{"formula": "a-Si3N4 surface at coverages of 4.3 nm⁻² for F and 4.3 nm⁻² for NH", "case": "reaction N-H* + Hf(NEtMe)4 → N-Hf(NEtMe)3* + HNEtMe (Hf(NEtMe)4 = tetrakis(ethylmethylamido)hafnium), in-plane cell area 1.16 nm²", "xc": "r2SCAN+rVV10", "remark": "crowded by its periodic images; one patch of a glass that a learned potential made; the slab has a lower form", "transition-state Bader charge of the reacting H atom [e]": 0.49, "transition-state Bader charge of the reacting Hf atom [e]": 2.43}